First-principles data

## third transition state in the aqueous cleavage of the Ti-O bond of Ti(OH)3-OSi(OH)3 (a cluster model of a silicate of Ti) by HF with H3O⁺, 3 further explicit waters, etchant at 1 mol/L, its parts already together, a path on which the metal first binds the new group; at this point: Ti-O breaks
B3LYP-D4/C-PCM results
Ti–O distance to the leaving group: 3.036 Å
modulus of the imaginary frequency ωi: 73 cm⁻¹

## intermediate in the aqueous cleavage of the Ti-O bond of Ti(OH)3-OSi(OH)3 (a cluster model of a silicate of Ti) by H2O2 (keeping its O-O bond), 3 further explicit waters, etchant at 1 mol/L, a path on which the metal first binds the new group; at this point: with the bond whole and a new group other than water on the metal
B3LYP-D4/C-PCM results
Ti–O distance to the leaving group: 2.496 Å

## the second transition state in the aqueous cleavage of the Ti-O bond of Ti(OH)2F-OTi(OH)3 (a cluster model of TiO2) by HCl, 3 further explicit waters, etchant at 1 mol/L, its parts already together, a path on which the metal first binds the new group; at this point: H transfer
B3LYP-D4/C-PCM results
Ti–O distance to the leaving group: 2.014 Å
modulus of the imaginary frequency ωi: 688 cm⁻¹

## fifth transition state in the aqueous cleavage of the Ti-O bond of Ti(OH)3-OTi(OH)3 (a cluster model of TiO2) by H2O2 (keeping its O-O bond), 3 further explicit waters, etchant at 1 mol/L, a path on which the metal first binds the new group; at this point: Ti-O breaks
B3LYP-D4/C-PCM results
Ti–O distance to the leaving group: 2.903 Å
modulus of the imaginary frequency ωi: 81 cm⁻¹

## third transition state in the aqueous cleavage of the Ti-O bond of TiF3-OTi(OH)3 (a cluster model of TiO2) by F⁻, 3 further explicit waters, etchant at 1 mol/L, a path on which the metal first binds the new group; at this point: Ti-O breaks
B3LYP-D4/C-PCM results
Ti–O distance to the leaving group: 3.218 Å
modulus of the imaginary frequency ωi: 59 cm⁻¹

## the fourth transition state in the aqueous cleavage of the Ti-O bond of TiF3-OTi(OH)3 (a cluster model of TiO2) by HF2⁻, 3 further explicit waters, etchant at 1 mol/L, a path on which the metal first binds the new group; at this point: Ti-O breaks
B3LYP-D4/C-PCM results
Ti–O distance to the leaving group: 3.220 Å
modulus of the imaginary frequency ωi: 39 cm⁻¹

## gaseous Ti(OMe)3⁺, singlet, cation of: trimethoxotitanium
ωB97X-D3(BJ) results
Ti(center)–O(ligand) distance: 1.726 Å
bond angle ∠(O–Ti–O): 116 °

## third transition state in the aqueous cleavage of the Ti-O bond of Ti(OH)2F-OTi(OH)3 (a cluster model of TiO2) by HF with H3O⁺, 3 further explicit waters, etchant at 1 mol/L, its parts already together, a path on which the metal first binds the new group; at this point: Ti-O breaks
B3LYP-D4/C-PCM results
Ti–O distance to the leaving group: 3.264 Å
modulus of the imaginary frequency ωi: 64 cm⁻¹

## first reaction intermediate formed when the HF₂⁻ ion cleaves the Ti-O bond of Ti(OH)₂F-OTi(OH)₃ (a model cluster for TiO₂) in aqueous solution, 3 further explicit waters, etchant at 1 mol/L, a path on which the metal first binds the new group; at this point: with the bond whole and a new group other than water on the metal
B3LYP-D4/C-PCM results
Ti–O distance to the leaving group: 1.819 Å

## third transition state in the aqueous cleavage of the Ti-O bond of Ti(OH)3-OTi(OH)3 (a cluster model of TiO2) by HF with H3O⁺, 3 further explicit waters, etchant at 1 mol/L, its parts already together, a path on which the metal first binds the new group; at this point: Ti-O breaks
B3LYP-D4/C-PCM results
Ti–O distance to the leaving group: 3.271 Å
modulus of the imaginary frequency ωi: 52 cm⁻¹

## gaseous TiOF⁺, singlet, cation of: fluorooxotitanium
ωB97X-D3(BJ) results
interatomic distance d(Ti-O): 1.543 Å
interatomic distance d(Ti-F): 1.722 Å
bond angle ∠(F–Ti–O): 109 °

## gaseous TiOF2⁺, doublet, cation of: difluorooxotitanium
ωB97X-D3(BJ) results
interatomic distance d(Ti-O): 1.769 Å
Ti(center)–F(ligand) distance: 1.696 Å
bond angle ∠(F–Ti–F): 120 °
bond angle ∠(F–Ti–O): 112 °

## the first intermediate in the aqueous cleavage of the Ti-O bond of Ti(OH)3-OTi(OH)3 (a cluster model of TiO2) by HF2⁻, 3 further explicit waters, etchant at 1 mol/L, a path on which the metal first binds the new group; at this point: with the bond whole and a new group other than water on the metal
B3LYP-D4/C-PCM results
Ti–O distance to the leaving group: 1.819 Å
Ti–F distance to the incoming group: 1.838 Å
∠(new bond, bond to LG): 97 °

## second transition state in the aqueous cleavage of the Ti-O bond of Ti(OH)3-OTi(OH)3 (a cluster model of TiO2) by HF2⁻ with NH4⁺, 3 further explicit waters, etchant at 1 mol/L, its parts already together, a path on which the metal first binds the new group; at this point: Ti-F forms
B3LYP-D4/C-PCM results
Ti–O distance to the leaving group: 1.831 Å
modulus of the imaginary frequency ωi: 80 cm⁻¹
r(Ti–F, forming): 2.891 Å
∠(forming bond, bond to LG): 80 °

## the second transition state in the aqueous cleavage of the Ti-O bond of Ti(OH)3-OTi(OH)3 (a cluster model of TiO2) by Cl⁻, 3 further explicit waters, etchant at 1 mol/L, a path on which the metal first binds the new group; at this point: Ti-O breaks
B3LYP-D4/C-PCM results
Ti–O distance to the leaving group: 2.732 Å
modulus of the imaginary frequency ωi: 72 cm⁻¹

## gaseous Ti(OiPr)2⁺, doublet, cation of: diisopropoxotitanium
ωB97X-D3(BJ) results
Ti(center)–O(ligand) distance: 1.739 Å
bond angle ∠(O–Ti–O): 130 °

## the transition state in the aqueous cleavage of the Ti-O bond of Ti(OH)3-OTi(OH)3 (a cluster model of TiO2) by NH2OH (by its O), 3 further explicit waters, etchant at 1 mol/L, direct path with no adduct; at this point: Ti-O forms and Ti-O breaks
B3LYP-D4/C-PCM results
Ti–O distance to the leaving group: 2.390 Å
modulus of the imaginary frequency ωi: 82 cm⁻¹

## gaseous Ti(OMe)3⁻, singlet, anion of: trimethoxotitanium
ωB97X-D3(BJ) results
remark: more diffuse functions might bind the anion more
Ti(center)–O(ligand) distance: 1.851 Å
bond angle ∠(O–Ti–O): 120 °

## gaseous Ti(OMe)3, name: trimethoxotitanium
ωB97X-D3(BJ) results
Ti(center)–O(ligand) distance: 1.798 Å
bond angle ∠(O–Ti–O): 120 °